PBE+D3(BJ) gives a nanosheet of NiTiCl6 (R3, No. 146) (2 ML) a largest local spin magnetic moment μ_spin of 1.419 Bohr magnetons.
LAK gives a neutral As vacancy defect in Mg2AsI (R3m, No. 160) (28-atom supercell) a largest local spin magnetic moment μ_spin of 0.032 Bohr magnetons.
HSE06 gives a sheet of VSnS4 (P2/m) (3 layers) a largest local spin magnetic moment μ_spin of 1.144 Bohr magnetons.
WC gives VTaMoNbO8 (Cmm2) a largest local spin magnetic moment μ_spin of 1.795 Bohr magnetons.
PBEsol gives Co2NiGe (Fm-3m, No. 225) a largest local spin magnetic moment μ_spin of 1.017 Bohr magnetons.
PBEsol gives N at the O position (site 2 of 9) in La5LuO9 (Cm, No. 8) (11.1% N substitution) (remark: doubtful) a largest local spin magnetic moment μ_spin of 0.489 Bohr magnetons.
r²SCAN+D3(BJ)-ATM predicts that Zn15InS16 (P3m1, No. 156) (remark: doubtful: the moment doesn't fit the electron count, so bands are partly filled on this k-mesh) has a largest local spin magnetic moment μ_spin of 0.126 Bohr magnetons.
As measured, Pt3Fe (Pm-3m) has an ordered moment of 3.3 μB (for Fe). LDA predicts that L12 Pt3Fe (Pm-3m) has a largest local spin magnetic moment μ_spin of 3.064 Bohr magnetons.
LDA gives TiBrCl (P4/nmm, No. 129) a largest local spin magnetic moment μ_spin of 1.383 Bohr magnetons.
HSE06 predicts that a slab cut parallel to the (100) plane of WRuO4 (~10 Å thick ({110} of the parent tetragonal lattice), outermost O replaced by S) has a largest local spin magnetic moment μ_spin of 0.783 Bohr magnetons.
optB88-vdW predicts that TiNbCo4 (F-43m) (remark: doubtful) has a largest local spin magnetic moment μ_spin of 0.001 Bohr magnetons.
r²SCAN predicts that Ga at the Pb position in PbF2 (lead difluoride) (Immm, No. 71) (1-in-8 doping, with +1.6% equibiaxial strain parallel to (110)) has a largest local spin magnetic moment μ_spin of 0.443 Bohr magnetons.
PBEsol predicts that a neutral Ba vacancy in rhombohedral BaTiO3 (R3m) (35-atom cell) has a largest local spin magnetic moment μ_spin of 0.112 Bohr magnetons.
RPBE gives Cu at the Cd position in cubic cadmium(II) selenide (F-43m, No. 216) (1 of 16 replaced) a largest local spin magnetic moment μ_spin of 0.247 Bohr magnetons.
PBE+D3(BJ) predicts that TiCrI6 (R3, No. 146) has a largest local spin magnetic moment μ_spin of 3.070 Bohr magnetons.
PBEsol0 gives a sheet of CdCl2-type CoCl2 (R-3m) (4 layers) a largest local spin magnetic moment μ_spin of 2.681 Bohr magnetons.